First-principles data

crystal; case; functional; remark; Ω_rel at q = 0 [Å^3]
ferroelectric orthorhombic hafnium dioxide; iron interstitial, in the lowest form on its migration path; r2SCAN; not checked against measurements; 10.2